Simulation summary

At the DFT-r2SCAN level, a neutral V_Si center in tetragonal SiGe₂N₄ (I4̄2d, No. 122) (28-atom host supercell) (remark: doubtful) shows a max. atomic spin moment ms of 0.562 μ_B. According to DFT-PBE, MnGa2O4 (Fd-3m) has a max. atomic spin moment ms of 4.373 μ_B. Experimentally, it has an ordered moment of 3.6 μB (spinel, for Mn, Mn2+ on tetrahedral A sites, neutron diffraction).